DFT results

TiHfCr₄ [F-43m, No. 216] was studied in MS-PBEl, where its E_form equals 0.04 eV per atom. Mg3Be2CdTe6 [Cm] was studied in PBEsol, where its E_form equals -0.55 eV per atom.